Computed values

rhombohedral GaBP2 in R3m, #160, neutral gallium vacancy, biaxial ε_∥ = +1% in (0001) ({111} in cubic indices), 28 atoms/cell | DFT (PBEsol) (remark: doubtful) | total spin magnetic moment of the cell 0.000 Bohr magnetons | max. atomic spin moment m_s 0.000 Bohr magnetons
trigonal MoVS3Te in P3m1, #156, neutral antisite sulfur on the molybdenum sublattice, 24-atom simulation cell | HSE03 | total spin magnetic moment of the cell 4.511 Bohr magnetons | max. atomic spin moment m_s 1.130 Bohr magnetons
β-silicon nitride, neutral silicon vacancy, 28-atom simulation cell | DFT (PBEsol) (remark: doubtful: the moment doesn't fit the electron count, so bands are partly filled on this k-mesh) | total spin magnetic moment of the cell 3.698 Bohr magnetons | max. atomic spin moment m_s 0.651 Bohr magnetons
gamma-cuprous bromide in F-43m, #216, manganese at the copper position, 1 out of 16 | optB88-vdW (remark: doubtful: the moment doesn't fit the electron count, so bands are partly filled on this k-mesh) | total spin magnetic moment of the cell 4.473 Bohr magnetons | max. atomic spin moment m_s 4.022 Bohr magnetons
orthorhombic HfGe2SiO8 in Pmmm, #47, indium at the germanium position (site 1 of 2), 1 out of 6 | DFT (PBE) (remark: doubtful: the moment doesn't fit the electron count, so bands are partly filled on this k-mesh) | total spin magnetic moment of the cell 0.888 Bohr magnetons | max. atomic spin moment m_s 0.189 Bohr magnetons
monoclinic InGaAl2O6 in Cm, #8, lead at the indium position, 1 out of 4 | PW91 | total spin magnetic moment of the cell 0.926 Bohr magnetons | max. atomic spin moment m_s 0.258 Bohr magnetons
ScIn2AlO6 in R3, Pb substituting for Sc, 1 in 4 | DFT (PBE) (remark: doubtful) | total spin magnetic moment of the cell 0.924 Bohr magnetons
K2MoO4 in Fd-3m, V substituting for Mo, 25% V | DFT (PBEsol) | total spin magnetic moment of the cell 1 Bohr magnetons | max. atomic spin moment m_s 0.211 Bohr magnetons